## Nb3B4 (niobium boride) [Immm], under +4.5% shear between [010] and [001]
PET-OMat-S (machine-learned potential) results
strain energy per atom: 14.71 meV per atom
σ_shear: 9.868 GPa

## D023 Pd3In, (100)-plane biaxial strain: +2%, cell clamped out of plane
r²SCAN results
strain energy per atom: 13.08 meV per atom
average of the two in-plane principal stresses (tension taken as positive): 6.193 GPa

## Ti2VSi3 (titanium vanadium silicide) [Amm2], (100)-plane biaxial strain: +1.6%, cell clamped out of plane
PET-OMat-S (machine-learned potential) results
strain energy per atom: 6.493 meV per atom
average of the two in-plane principal stresses (tension taken as positive): 4.468 GPa

## InAl2BN4 [P-42m], +2% equibiaxial strain in (001)
optB88-vdW results
strain energy per atom: 7.860 meV per atom
average of the two in-plane principal stresses (tension taken as positive): 6.011 GPa

## TiMo3Si2C6 [P3m1], uniaxially strained by +1.5% along [0001]
MACE-MPA-0 (machine-learned potential) results
strain energy per atom: 1.147 meV per atom
applied uniaxial stress (σ > 0 for tension): 2.025 GPa

## chalcopyrite ZnSiN2, +2% equibiaxial strain in (110)
PBEsol results
strain energy per atom: 10.90 meV per atom
average of the two in-plane principal stresses (tension taken as positive): 8.375 GPa

## wurtzite ZnTe, +0.75% equibiaxial strain in (10-10)
PBEsol results
strain energy per atom: 0.917 meV per atom
average of the two in-plane principal stresses (tension taken as positive): 0.696 GPa

## CaMg2N2 (calcium magnesium nitride) [P-3m1], uniaxially strained by -1.5% along [0001]
PBEsol results
strain energy per atom: 1.444 meV per atom
applied uniaxial stress (σ > 0 for tension): -2.323 GPa

## Ca2SnO4 [Pbam], +3% biaxial strain in the (001) plane, other dimensions held
PET-MAD-S 1.6 (machine-learned potential) results
strain energy per atom: 20.24 meV per atom
average of the two in-plane principal stresses (tension taken as positive): 7.762 GPa

## Sr3CaSe8 [P2], +2.4% uniaxial strain along [001]
PET-MAD-S 1.6+D3(BJ) (machine-learned potential) results
strain energy per atom: 1.220 meV per atom
applied uniaxial stress (σ > 0 for tension): 0.579 GPa

## Ag2BiAsO6 [C2], -1.2% uniaxial strain along [100]
r²SCAN+SOC results
strain energy per atom: 0.887 meV per atom
applied uniaxial stress (σ > 0 for tension): -1.689 GPa

## ordered Mg0.2Cd0.4Zn0.4O [R3m], (10-10)-plane biaxial strain: +2%, cell clamped out of plane
PBEsol results
strain energy per atom: 8.929 meV per atom
average of the two in-plane principal stresses (tension taken as positive): 5.135 GPa